DFT results

Sc3Co2Ge3 (Cmcm, #63) | r²SCAN | reflectivity at 450 nm 44 % | reflectivity at 550 nm 44 % | reflectivity at 633 nm 49 % | reflectivity at 650 nm 50 %
Na2LiRhH4 (Cmcm, #63) | r²SCAN | me* 0.35 m0
vanadinite (Pb5V3O12Cl) | r²SCAN | Pugh's ratio B/G 2.08 | speed of sound (longitudinal) 3.43 km s⁻¹ | transverse sound velocity 1.85 km s⁻¹ | vm 2.07 km s⁻¹ | Debye temperature (ΘD) 243 K | amorphous limit of the lattice thermal conductivity 0.62 W/mK
Mn5Ga2Si (I4/mmm, #139) | r²SCAN | lightness in the CIE L*a*b* color space 78 | colour parameter a* -1 | colour coordinate b* 0.00 | colour coordinate C* (CIELAB) 1
Zr3Cu2In3 (P-62m, #189) | r²SCAN | Zr 4d orbital occupancy per atom 3.2 | EF-referenced center of mass of the occupied Zr 4d partial DOS -1.77 eV | Cu 3d orbital occupancy per atom 9.6 | EF-referenced center of mass of the occupied Cu 3d partial DOS -3.38 eV | In 5s orbital occupancy per atom 1.1 | EF-referenced center of mass of the occupied In 5s partial DOS -5.94 eV
Pd2Pt6In (P42/mnm) | r²SCAN | reflectivity at 450 nm 64 % | reflectivity at 550 nm 68 % | reflectivity at 633 nm 72 % | reflectivity at 650 nm 72 %
CaNi2GeN (Cmcm, #63) | r²SCAN | zz component of the N electric-field-gradient tensor in its principal axis system -1.93 ×10²¹ V/m² | N quadrupolar asymmetry parameter ηQ 0.30 | size of the N NMR quadrupolar coupling CQ 0.954 MHz | position of the highest-frequency peak in the nitrogen NQR spectrum 0.788 MHz
Ir7Sn4B3 (P63/m), 193Ir Mössbauer spectrum | r²SCAN | mean IS (vs. metallic Ir) -0.65 mm/s